Computed values

monoclinic Mg$_{3}$Pd$_{6}$Ag$_{2}$Au in C2/m, under biaxial strain of +1.6% in the (001) plane by PBEsol -> lowest optical phonon at the zone centre (negative if imaginary) 57.14 cm⁻¹
tetragonal Ni$_{2}$B in I4/mcm, under biaxial strain of +1% in the (001) plane by HSE06 -> lowest optical phonon at the zone centre (negative if imaginary) 133.8 cm⁻¹
LaAg2Al2 in I4/mmm, +1% uniaxial strain along [110] by PBEsol -> lowest optical phonon at the zone centre (negative if imaginary) 53.39 cm⁻¹
L21 YAu$_{2}$In by PET-OMat-S (machine-learned potential) -> lowest optical phonon at the zone centre (negative if imaginary) 62.53 cm⁻¹
trigonal MgBeZn$_{4}$Te$_{6}$ in P3m1 by r2SCAN -> lowest optical phonon at the zone centre (negative if imaginary) 25.49 cm⁻¹, mean lattice thermal conductivity at 300 K 10.69 W/(m K), lattice thermal conductivity across the c axis at 300 K 12.08 W/(m K), mean lattice thermal conductivity at 300 K with a single isotope of each element 11.05 W/(m K)
rhombohedral HfSH$_{2}$ in R3m by HISS -> lowest optical phonon at the zone centre (negative if imaginary) 269.7 cm⁻¹
MgInGa4S8 in F-43m, -3% uniaxial strain along [111] by PBEsol -> lowest optical phonon at the zone centre (negative if imaginary) 63.36 cm⁻¹
tetragonal NiAu$_{2}$Si in I4/mmm by PBEsol -> lowest optical phonon at the zone centre (negative if imaginary) -28.81 cm⁻¹